Computed values

When Rb3BiSb2O6 (P-3m1) is calculated with r²SCAN, the field gradient Vzz (Bi) is 3.02 ×10²¹ V/m², the field gradient's asymmetry (Bi) is 0.00, the quadrupole coupling size (Bi) is 30.8 MHz, the highest NQR line (Bi) is 5.14 MHz, the field gradient Vzz (Sb) is -29.9 ×10²¹ V/m² and the field gradient's asymmetry (Sb) is 0.00.

When Y3Mg3PtAu2 (P-62m) is calculated with r²SCAN, the absorption of a small sphere in water (400 to 700 nm) is 27 μm²/μm³ and the absorption of a small sphere in water (700 to 1350 nm) is 6.3 μm²/μm³.

We ran r²SCAN on MnPt15Zn4 (P4/mmm) and found that its plasma frequency is 5.15 eV, its rms Fermi velocity is 4.30 ×10⁵ m/s, its resistivity times mean free path is 8.97 ×10⁻¹⁶ Ω m², its lowest plasma frequency is 4.40 eV, its highest plasma frequency is 5.49 eV and its resistivity times mean free path along best axis is 7.88 ×10⁻¹⁶ Ω m².

When La4Bi3Te (I4/mmm) is calculated with r2SCAN+rVV10, the elastic constant (C11) is 139 GPa, the elastic constant (C12) is 13.6 GPa, the elastic constant (C13) is 13.7 GPa, the elastic constant (C33) is 139 GPa, the elastic constant (C44) is 18.7 GPa and the elastic constant (C66) is 18.8 GPa.